YbOs2 (P63/mmc): calculated and measured properties

Lattice constant a
- calculated, r2SCAN meta-GGA: 5.27 Å
- measured: 5.268 Å (MgZn2 type (C14))

Lattice constant c
- calculated, r2SCAN meta-GGA: 8.69 Å
- measured: 8.69 Å (MgZn2 type (C14))